{"compound": "La₄SbAs₂Te", "space_group": "P2/m", "method": "PET-MAD-S 1.6 (machine-learned potential)", "lowest q = 0 optical phonon frequency ν_opt (minus sign if imaginary) [cm⁻¹]": 62.01}
{"compound": "ZrAgF₆", "space_group": "Fm-3m", "method": "PET-MAD-S 1.6 (machine-learned potential)", "lowest q = 0 optical phonon frequency ν_opt (minus sign if imaginary) [cm⁻¹]": 30.94}
{"compound": "TaTi₆", "space_group": "I4/mmm", "method": "PET-MAD-S 1.6 (machine-learned potential)", "lowest q = 0 optical phonon frequency ν_opt (minus sign if imaginary) [cm⁻¹]": 70.02}
{"compound": "AuInSTe", "space_group": "R3m", "method": "HSE06", "lowest q = 0 optical phonon frequency ν_opt (minus sign if imaginary) [cm⁻¹]": 31.02}
{"compound": "Mg₂La₃LuO₈", "space_group": "Amm2", "method": "MACE-MPA-0 (machine-learned potential)", "lowest q = 0 optical phonon frequency ν_opt (minus sign if imaginary) [cm⁻¹]": -187.9}
{"compound": "Ag2CuAu9", "space_group": "C2/m", "method": "PBEsol", "lowest q = 0 optical phonon frequency ν_opt (minus sign if imaginary) [cm⁻¹]": 49.01}
{"compound": "Ag₂CdGeSe₃Te", "space_group": "Cm", "method": "MACE-MPA-0+D3(BJ) (machine-learned potential)", "lowest q = 0 optical phonon frequency ν_opt (minus sign if imaginary) [cm⁻¹]": 22.55}
{"compound": "GaAlTe₃", "space_group": "Cmc2₁", "method": "MACE-MPA-0+D3(BJ) (machine-learned potential)", "lowest q = 0 optical phonon frequency ν_opt (minus sign if imaginary) [cm⁻¹]": 36.15}
{"compound": "Pb₂Hg₂SeTe₃", "space_group": "R-3m", "method": "PET-MAD-S 1.6 (machine-learned potential)", "lowest q = 0 optical phonon frequency ν_opt (minus sign if imaginary) [cm⁻¹]": -48.34}
{"compound": "YSn₃N₄", "space_group": "P6₃/mmc", "method": "PBEsol", "lowest q = 0 optical phonon frequency ν_opt (minus sign if imaginary) [cm⁻¹]": -53.81}
{"compound": "Zr2Pd2Sn", "space_group": "P4/mbm", "method": "PBEsol", "lowest q = 0 optical phonon frequency ν_opt (minus sign if imaginary) [cm⁻¹]": 70.31}
{"compound": "Zr3Pt4As4", "space_group": "I-42m", "method": "r2SCAN+D3(BJ)", "lowest q = 0 optical phonon frequency ν_opt (minus sign if imaginary) [cm⁻¹]": 82.06}
{"compound": "AuCuZn₂", "space_group": "Pmmn", "system": "-1.6% biaxial strain in the (001) plane", "method": "PET-OMat-S (machine-learned potential)", "lowest q = 0 optical phonon frequency ν_opt (minus sign if imaginary) [cm⁻¹]": 48.24}
{"compound": "RhPdP", "space_group": "P4/nmm", "method": "SevenNet-l3i5 (machine-learned potential)", "lowest q = 0 optical phonon frequency ν_opt (minus sign if imaginary) [cm⁻¹]": 50.83}
{"compound": "Fe10CoPd", "space_group": "P-1", "method": "PET-OMat-S (machine-learned potential)", "lowest q = 0 optical phonon frequency ν_opt (minus sign if imaginary) [cm⁻¹]": 134.6}
{"compound": "Mg6GeO8", "space_group": "Fm-3m", "method": "MACE-MPA-0 (machine-learned potential)", "lowest q = 0 optical phonon frequency ν_opt (minus sign if imaginary) [cm⁻¹]": 183.7}
{"compound": "CrFeAl", "space_group": "I4mm", "method": "SevenNet-l3i5 (machine-learned potential)", "remark": "doubtful: it relaxed to a cell whose proportions differ from the given one's by over 8%", "lowest q = 0 optical phonon frequency ν_opt (minus sign if imaginary) [cm⁻¹]": 192.2}
{"compound": "Zn₂GaAl", "space_group": "C2/m", "method": "PBEsol", "lowest q = 0 optical phonon frequency ν_opt (minus sign if imaginary) [cm⁻¹]": 72.74}
{"compound": "PbSiOSe₂", "space_group": "P2₁2₁2₁", "method": "SevenNet-0 (machine-learned potential)", "lowest q = 0 optical phonon frequency ν_opt (minus sign if imaginary) [cm⁻¹]": 18.14}
{"compound": "VFe₂Al", "space_group": "P4/mmm", "method": "r2SCAN", "lowest q = 0 optical phonon frequency ν_opt (minus sign if imaginary) [cm⁻¹]": 210.2}
{"compound": "LaAu4In3", "space_group": "P4/mmm", "method": "PET-OMAD-S (machine-learned potential)", "lowest q = 0 optical phonon frequency ν_opt (minus sign if imaginary) [cm⁻¹]": -51.37}
{"compound": "Li₂TlCl₅", "space_group": "I4mm", "method": "PBEsol", "lowest q = 0 optical phonon frequency ν_opt (minus sign if imaginary) [cm⁻¹]": -32.60, "strong-absorption onset (α = 10 μm⁻¹) [eV]": 2.970, "reflectivity at 589 nm [%]": 8.651, "refractive index at a wavelength of 589 nm": 1.833, "extinction coefficient at 589 nm": 0.001, "refractive index at a wavelength of 193 nm": 1.833}
{"compound": "NaTbO₂", "space_group": "R-3m", "method": "MACE-MPA-0 (machine-learned potential)", "lowest q = 0 optical phonon frequency ν_opt (minus sign if imaginary) [cm⁻¹]": 118.8}
{"compound": "C₁₈H₁₀Cl₂O₂S₂", "space_group": "P-1", "system": "-2.4% uniaxial strain along [100]", "method": "r2SCAN+D3(BJ)", "lowest q = 0 optical phonon frequency ν_opt (minus sign if imaginary) [cm⁻¹]": 57.39}